DFT results

[PBEsol ΔSCF on r2SCAN+rVV10 geometries] Al2O3 (amorphous, 7.2 surface F per nm²), surface Al atom (bonded to F and 4 O, and to Cl of the adsorbate; 1.8 Å below the adsorbate-free surface's top heavy atom) beside intact adsorbed SiH2Cl2, adsorption density 0.90 nm⁻² (remark: its lab check passed, but had no case like this; one small patch, and a learned potential made the glass; the surface is metastable, as it has a lower form): Al 2p3/2 relative binding energy (substrate line set to zero) = 0.64 eV